{"formula": "MgZn2O3", "sg": "I-4m2", "case": "+1.2% biaxial strain in the (001) plane", "xc": "SevenNet-l3i5 (machine-learned potential)", "remark": "without LO-TO splitting", "highest Γ-point phonon frequency [cm⁻¹]": 554}
{"formula": "Sb₂Te₃ (antimony telluride)", "sg": "R3̄m", "xc": "optB88-vdW", "ΔEf [eV per atom]": -0.13, "measured": "formation enthalpy = -56.5 kJ/mol (rhombohedral, 298 K)"}